Q: What does DFT-r2SCAN give for PtAl2Te4 (No. 87)?
A: The formation energy is -0.5 eV/atom.

Task: estimate the DFT-r2SCAN result for lithium scandate (LiScO2) (No. 141).
Answer: formation energy -3.2 eV/atom

Q: What does DFT-PBE give for RbNa2I3 (P-3m1)?
A: The formation energy is -1.3 eV/atom.

Q: What does rev-vdW-DF2 give for TiTe3 (Cmcm)?
A: The formation energy is -0.5 eV/atom.